DFT results

α-quartz SiO2 [P3221], Ga on Si's site next to N on O's site, charge -1, spin 1/2, about C1 symmetry, nucleus: O with 1 Si at 1.57 Å and 1 Ga at 1.81 Å, 2.96 Å from the atom with the most spin by PBEsol on HSE06 geometries → isotropic ¹⁷O hyperfine coupling a -6.30 MHz, axial ¹⁷O hyperfine coupling b (A∥ = a + 2b) -3.52 MHz, quadrupole coupling eQVzz/h of ¹⁷O -4.44 MHz, net spin on the atom (in its Voronoi cell) 0.020 electrons
gaseous TaBr2⁻, triplet, anion of: tantalum dibromide by ωB97X-D3(BJ) (remark: a ground state's spin is unsure) → Ta-Br distance (center to ligand) 2.490 Å, Br-Ta-Br angle 180 degrees
amorphous Ga-Zn-O with Ga:Zn = 5:1, O atom (bonded to 3 Ga; 3.48 Å from the defect) at interstitial H (charge -1; as a hydroxyl; nearest metals Zn at 2.4 Å, Ga at 2.4 Å, Ga at 2.9 Å, Ga at 3.1 Å and Ga at 3.6 Å) by r²SCAN (remark: such values missed their lab check; a learned potential made the glass; metals trap two of the electrons, and in HSE06 such forms are almost never as stable as charge +1; includes a lasting rearrangement of the glass) → quadrupole coupling C_Q of ¹⁷O 5.24 MHz, field-gradient asymmetry η 0.09
w-AlN:B with B at 16.7% of cation sites, (0001) film at 0% biaxial strain, one quasi-random Al40B8N48 cell, uniform polarization reversal through the layered hexagonal structure by r2SCAN+rVV10 (remark: not checked against measurements) → switching barrier 364.4 meV per formula unit, energy of the reversed state relative to the start, with the dopants left in place 1.4 meV per formula unit
cyclo[CCHCHCHCH] adsorbed on Al/Ni-terminated NiAl(110) precovered with 12.8 Al per nm², 0.94 nm² cell by rev-vdW-DF2 → work function change on adsorption -0.27 eV, highest harmonic wavenumber of the adsorbate 3128 cm-1
anatase (titanium(IV) oxide), complex of an O vacancy and Al at the Ti position (VO–AlTi), charge +2, spin 1/2, about C1 symmetry, nucleus: Ti with 6 O at 1.82 to 2.11 Å, 2.11 Å from the atom with the most spin by r2SCAN on HSE06 geometries (remark: the defect's images may have set the spin's place; in a test radical the isotropic part was over 25% off the all-electron value) → isotropic ⁴⁷Ti hyperfine coupling a 3.99 MHz, axial ⁴⁷Ti hyperfine coupling b (A∥ = a + 2b) -0.20 MHz
pristine m-WO<sub>3</sub>(001), ordered monolayer of the sulfonic acid C6H6O3S (R-SO3H → RSO3* + H*, R = phenyl, H* on a surface anion), 3.69 molecules per nm², 2 per cell by rev-vdW-DF2 (remark: protons moved, so the layer isn't quite the equation's product) → mean number of bonds to the surface 1 per molecule, mean bond length from the molecule's O to the surface's W 2.33 Å
an isolated pair of neutral Co and Pd atoms, lowest electronic state found, classical scattering by the repulsive part of the potential, by centre-of-mass energy by scalar-relativistic CCSD(T) (remark: not checked against measurements; less sure, as one determinant describes the pair poorly) → momentum-transfer cross section (at 100 eV) 3.91 Å², momentum-transfer cross section (at 300 eV) 2.47 Å², momentum-transfer cross section (at 1000 eV) 1.39 Å², momentum-transfer cross section (at 3000 eV) 0.758 Å²
amorphous 4:1:1 indium-gallium-zinc oxide, O atom (of a hydroxyl; neighbours In at 2.13 Å (which has 5 O), In at 2.25 Å (6 O), In at 2.53 Å (6 O); H at 0.978 Å; 0.98 Å from the defect) at interstitial H (charge +1; as a hydroxyl; nearest metals In at 2.4 Å, In at 2.6 Å, In at 2.7 Å, Zn at 2.7 Å and In at 3.1 Å) by r2SCAN with a full core hole (remark: such values missed their lab check; a learned potential made the glass) → shift of the onset of the O K-edge absorption (relative to the same atom without the defect) 2.31 eV, shift of the centroid of the O K-edge absorption (relative to the same atom without the defect) 1.01 eV
(2×1) reconstruction of clean Si(001), band of the bend of SiH bonded to three Si (2 modes per cell) at the reacting site after the step SiHCl3(g) → SiCl3* + H* (at the two atoms of one dimer (bare Si and bare Si)), 2.4 nm² cell by r2SCAN+rVV10 (remark: the product may have lower forms) → harmonic wavenumber (intensity-weighted mean) 615 cm-1, harmonic wavenumber with D in place of H 459 cm-1
the aqueous conversion of [InF5(H2O)]²⁻ (octahedral, singlet) to [InF5]²⁻ (trigonal bipyramidal, singlet), balanced by liquid water by LC-ωPBE-D3(BJ)/SMD//B3LYP-D4 with no outer waters (remark: not checked against measurements) → standard Gibbs energy change at 25 °C -1.1 kJ/mol
InP (space group F-43m) doped with 3.1×10²⁰ cm⁻³ C occupying 1.56% of the P sublattice, periodic array of neutral dopants, at the undoped r2SCAN+rVV10 lattice, no spin-orbit coupling by TASK on r2SCAN geometries (remark: not checked against measurements) → shift of the valence band edge on doping (aligned at the host's cores) 0.030 eV, spectral weight kept by the valence band edge 99 %, share of the valence band edge on C 1.8 %, shift of the conduction band edge on doping (aligned at the host's cores) -0.052 eV, spectral weight kept by the conduction band edge 95 %, share of the conduction band edge on C 2.0 %
beryllium-doped TiO<sub>2</sub> anatase (1 Be in place of titanium and 1 vacant oxygen site in 16 formula units), lowest arrangement found, stress-free, space group P1, the ideal anatase cell's axes a ≤ b, single domain at 0 K and fixed strain by r2SCAN+rVV10 with PBEsol's Born charges and ε∞ (remark: this method missed its lab check; the cell is polar, so this may be a frozen ferroelectric's response) → mean static permittivity 38.3, static permittivity along a 44.7, static permittivity along b 46.7, static permittivity along c 23.4
gas-phase reaction Hf(OMe)3(OtBu) → Hf(OMe)2(OtBu) + OMe by ωB97M-V//PBE0-D3(BJ) (remark: not checked against measurements) → bond dissociation enthalpy at 298 K 483.5 kJ/mol, Gibbs energy of reaction at 298 K and 1 bar 426 kJ/mol, Gibbs energy of reaction at 500 K and 1 bar 384 kJ/mol, Gibbs energy of reaction at 700 K and 1 bar 342 kJ/mol
aqueous conversion of [Ga(C3H7NO2)(OH)(H2O)4]²⁺ (octahedral, singlet, ligand bound by 1 carboxyl O, protonated at amine N) to [Ga(C3H6NO2)(H2O)4]²⁺ (octahedral, singlet, ligand bound by 1 amine N and 1 carboxyl O), balanced by liquid water; ligand, in any protonation state: β-alaninate by ωB97M-V/SMD//B3LYP-D4 with no outer waters (remark: not checked against measurements) → standard Gibbs energy change at 25 °C 2.7 kJ/mol
polar Pca2₁ phase of ZrO<sub>2</sub> with 6.25 cat.% Si, clamped to the polar phase's (001) plane at -2% biaxial strain, in its own lowest orientation, one quasi-random Zr30Si2O64 cell by GGA-PBEsol (remark: not checked against measurements) → calculated band gap (counting any defect levels) 3.76 eV
iridium(IV) oxide (IrO<sub>2</sub>) [P4<sub>2</sub>/mnm], vacancy-assisted W migration, on Ir's site, paired with a vacancy of Ir by r²SCAN → Bader charge of W (at the transition state) 3.02 e, magnetic moment of W (at the transition state) 0.01 μB, relaxation volume (at the transition state) 1.5 Å³, shortest W-O distance (at the transition state) 1.82 Å
stage-1 C<sub>6</sub>Li by PBEsol + Boltzmann transport (remark: the same calculation in r2SCAN missed its lab check) → phonon-limited resistivity at 373 K (along a) 3.86 μΩ cm, phonon-limited resistivity at 373 K (along c) 27.9 μΩ cm, phonon-limited resistivity at 373 K (averaged over directions) 5.41 μΩ cm
gallium monoarsenide (GaAs) [F-43m], He occupying an interstitial site at a (111) extrinsic fault, charge 0 by PBEsol on rescaled r2SCAN geometries (VASP) (remark: not checked against measurements) → segregation energy (on the lowest site in or beside the fault, negative if bound) -0.173 eV
amorphous 4:2:3 indium-gallium-zinc oxide, In atom (with a share of the trapped electrons; neighbours O at 2.07, 2.16, 2.19 and 2.23 Å; nearest metal In at 2.94 Å; 2.0 Å from the defect) at an O vacancy (charge 0; the missing O was bonded to 3 In; nearest metals In at 1.6 Å, In at 2.0 Å, In at 2.2 Å, Ga at 3.0 Å and Zn at 3.2 Å) by r²SCAN (remark: not checked against measurements; a learned potential made the glass; with the core hole its sign may differ) → initial-state In 1s binding-energy shift (relative to its element's mean in the defect-free film) 0.34 eV, initial-state In 1s binding-energy shift (relative to the same atom without the defect) 0.33 eV
H-transfer step from adsorbed SiH<sub>2</sub>Cl to the Cu(111) surface, SiH<sub>2</sub>Cl* → SiHCl* + H* by optB88-vdW//rev-vdW-DF2 (remark: not checked against measurements) → reaction energy (each species adsorbed separately) 0.10 eV
aluminium antimonide (AlSb) [F-43m], undissociated screw dislocation, Burgers vector 1/2⟨110⟩, line along ⟨110⟩, core structure: glide set, reconstructed with a double period, dipole array with cores 21 Å apart by HSE06 on r2SCAN geometries (remark: this method missed its lab check) → highest filled level above the bulk valence band (with a bulk gap of 1.79 eV) 0.20 eV, lowest empty level above the bulk valence band (with a bulk gap of 1.79 eV) 1.24 eV
bare α-Al2O3(0001), ordered monolayer of the amine C12H27N (R-NH2 → RNH2*, R = dodecyl), 2.56 molecules per nm², 1 per cell by rev-vdW-DF2 (remark: this kind of calculation missed its lab check; such changes were mostly too negative) → change in work function on coating (the step in the vacuum level, with no band bending) -1.74 eV
MoI<sub>3</sub> on a tetragonal MoSi<sub>2</sub>(110) surface terminated by both Mo and Si atoms by detailed balance with unit sticking on rev-vdW-DF2 (remark: this method missed its lab check on binding energies) → log10 of the desorption rate constant in s⁻¹ (200 °C) -42.2, log10 of the desorption rate constant in s⁻¹ (300 °C) -31.6, log10 of the desorption rate constant in s⁻¹ (400 °C) -24.2